## Mg₅ZnS₂Se₂Te₂ in P1, No. 1
LDA results
hole mass (harmonic mean over directions): 0.668 m_e

## CdAl₄Sb₄S in R3m, No. 160
PBEsol results
formation energy: -0.24 eV/atom